Computed values

| crystal | system | functional | remark | result |
|---|---|---|---|---|
| hydroxylated α-cristobalite SiO2(101) (single silanols, 4.9 OH/nm²) | C atom (in CH3AlCl; bonded to 3 H and Al) of the adsorbed product of the step O-H* + AlMe2Cl → O-AlMeCl* + CH4, surface coverage 0.61 nm⁻² | r2SCAN ΔSCF on r2SCAN+rVV10 geometries | not checked against measurements; the product may have lower forms | C 1s BE shift from the vapor-phase Me2AlCl value for C with bonds to 3 H and Al -0.64 eV; initial-state part of the C 1s shift (relative to C bonded to 3 H and Al in gaseous AlMe2Cl) -0.07 eV; final-state (screening) part of the C 1s shift (relative to C bonded to 3 H and Al in gaseous AlMe2Cl) -0.57 eV |
| H interstitial defect in a low-density amorphous InGaZnO4 network (5.53 g cm⁻³) | 168-atom cell, configuration 1 | HSE06 (relaxed in HSE06) + transition-state theory with r2SCAN prefactors | a learned potential made the glass; the activation energy is too high, to judge by measurements; the highest saddle's energy is only estimated | base-10 logarithm of the defect diffusivity in cm²/s at 100 °C, Fermi energy at the conduction band edge, with trapping at charge -1 -16.5; base-10 logarithm of the defect diffusivity in cm²/s at 200 °C, Fermi energy at the conduction band edge, with trapping at charge -1 -13.2; base-10 logarithm of the defect diffusivity in cm²/s at 300 °C, Fermi energy at the conduction band edge, with trapping at charge -1 -11.1; base-10 logarithm of the defect diffusivity in cm²/s at 400 °C, Fermi energy at the conduction band edge, with trapping at charge -1 -9.6 |
| baddeleyite-type hafnium oxide | Sn–H defect pair (Sn(Hf)–H(i)), charge 0, spin 1/2, about C1 symmetry, nucleus: H with 1 O at 0.97 Å and 1 Hf at 2.38 Å, part of the defect, 2.67 Å from the atom with the most spin | r2SCAN on HSE06 geometries | this charge is never the stable one | isotropic ¹H HFCC a_iso -3.15 MHz; axial component b of the ¹H hyperfine tensor (with A∥ = a + 2b) 3.57 MHz; spin density integrated over the atom's Voronoi cell 0.004 electrons |